{"compound": "wurtzite ZnO", "system": "arsenic incorporated on the oxygen sublattice, net spin 1 μB at charge +4 and 0 μB at charge +3", "method": "r2SCAN", "remark": "it has rearranged away from the named sites; one charge is never the lowest (negative U); the same atoms are lower as another defect; an unsure charge correction; one charge would lose its carrier to a band; such values missed their lab check", "effective phonon energy (charge +4, along the +4/+3 configuration coordinate) [meV]": 18, "relaxation energy (charge +3, from the geometry of charge +4) [eV]": 0.85, "Huang Rhys factor (charge +3, from the geometry of charge +4)": 33, "effective phonon energy (charge +3, along the +4/+3 configuration coordinate) [meV]": 22, "emission width at 0 K (electron capture at charge +4) [eV]": 0.39}
{"compound": "hexagonal GaN", "system": "complex formed by interstitial fluorine and interstitial hydrogen, net spin 0 μB at charge +2 and 1 μB at charge +1", "method": "r2SCAN", "remark": "the same atoms are lower as another defect; it has rearranged away from the named sites; one vibration describes it poorly; such values missed their lab check", "effective phonon energy (charge +2, along the +2/+1 configuration coordinate) [meV]": 45, "effective phonon energy (charge +1, along the +2/+1 configuration coordinate) [meV]": 32}